We ran PBEsol on a (100)-oriented GaFeMo surface (No. 107) (5.7 Å slab) (remark: doubtful) and found that its work function is 4.3 eV.

When ordered PbZr$_{0.5}$Ti$_{0.5}$O$_{3}$ (No. 107) is calculated with PBE, the unit-cell edge length a is 5.670 Å and the cell parameter along the c axis is 8.866 Å.

When a (110) surface slab of AlBeB (thickness ≈ 9 Å) is calculated with WC, the electronic density of states near the Fermi level (within about 0.2 eV) is 0.109 states/eV per atom.

We ran r2SCAN on LaCeTe$_{6}$ (No. 38) and found that its largest single-site spin moment (m$_{max}$) is 0.879 μ_B.

When a (010)-oriented AuCoSi$_{2}$ surface (No. 31) (5.5 Å slab) is calculated with PBE, the electronic density of states near the Fermi level (within about 0.2 eV) is 0.757 states/eV per atom.

When a Nb$_\text{Ta}$ center in AlTaTi$_{2}$C$_{2}$ (No. 186) (with 16.7% niobium) is calculated with PBE, the electronic density of states near the Fermi level (within about 0.4 eV) is 0.321 states/eV per atom.

When Ni$_{3}$FeB$_{2}$ (No. 42) is calculated with PET-OMat-S (machine-learned potential) (remark: not the ground state; without LO-TO splitting), the top zone-centre optical mode is 492 cm^-1.

We ran PBE on a (11$\bar{2}$0)-oriented FeCuOSe surface (No. 156) (3.5 Å slab) (remark: not the ground state) and found that its specific surface energy is 0.2 J m⁻².